Fe7NiRh [P1] | r2SCAN | largest atomic moment 2.95 μB | magnetisation 2.30 T | size of the spin polarisation at Fermi level 45 % | lead of parallel spins over the best other order 111 meV per magnetic atom
MgVO5P [C2/c] | PBE | calculated least direct gap 0.31 eV
W3O2Cl14 [P-1] | r2SCAN+D4 | volume 24.8 Å³ per atom
CrAlLi2S4 [P2/c] | PBE | net moment 0.00 μB per atom
cubic Hf3N4 [I-43d] | r2SCAN+rVV10 | net moment 0.00 μB per atom
Yb2RbBr5 [I4/mcm] | r2SCAN+rVV10 | calculated band gap 1.16 eV
BeYNaF6 [P-6] | r2SCAN | energy of formation -3.73 eV per atom
B1 silver chloride | HSEsol | net moment 0.00 μB per atom
Ta6Ni2C3S6 [P-3m1] | r2SCAN+rVV10 | net moment 0.00 μB per atom
AuNi4Hf [F-43m] | r2SCAN | shear modulus 98 GPa | Young's modulus 255 GPa
scandium oxychloride [Pmmn] | diffusion Monte Carlo on cohesion (with LDA's fixed nodes, against r2SCAN) | correction by diffusion Monte Carlo to the cohesive energy 0.03 eV per atom
IrCoFe2 [Fm-3m] | r2SCAN+rVV10 | density 12.00 g/cm³ | states at Fermi level 0.637 per eV per atom
PtLaH3 [P-6m2] | r2SCAN | net moment 0.00 μB per atom
Na(BH4)2 [P-3m1] | r2SCAN | net moment 0.09 μB per atom
CrNiF6 [Pn-3] | HSE06 | largest atomic moment 1.77 μB | magnetisation 0.45 T | lead of parallel spins over the best other order 5 meV per magnetic atom
MnBa2PoO6 [Fm-3m] | r2SCAN+U | density 7.43 g/cm³
potassium manganese chloride [Pnma] | r2SCAN | net moment 0.00 μB per atom
CsFeGeO4 [P63] | r2SCAN+U+rVV10 | volume 17.8 Å³ per atom
TlBiSe2 [R-3m] | PBE | density 7.18 g/cm³ | energy above competing phases 75 meV/atom | cohesive energy 2.82 eV/atom
CuPrTe2 [P2_1/c] | PBE | volume 27.9 Å³ per atom
PtPbF6 [R-3] | r2SCAN+rVV10 | bulk modulus 65 GPa
KMnS2O8 [C2/m] | r2SCAN+U | calculated least direct gap 1.51 eV
Sm4O4BrCl3 [P4mm] | PBE | energy of formation -3.00 eV per atom
pyrochlore Tc2Lu2O7 | r2SCAN | calculated band gap 1.48 eV